DFT results

[time-dependent r2SCAN] tau-Co20Al3B6: main EELS peak energy (TDDFT) = 24.4 eV